* gaseous PdCl2(cod)⁺, doublet, cation of: dichloro(1,5-cyclooctadiene)palladium: ωB97X-D3(BJ) Hirshfeld charge of the palladium atom 0.71 e, Hirshfeld charge q(Cl) per atom -0.08 e, HPA charge on 1,5-COD 0.45 e, Hirshfeld spin population ρ_spin(Pd) -0.01, Hirshfeld atomic spin population of each Cl 0.49, Hirshfeld spin population on the 1,5-cyclooctadiene ligand 0.03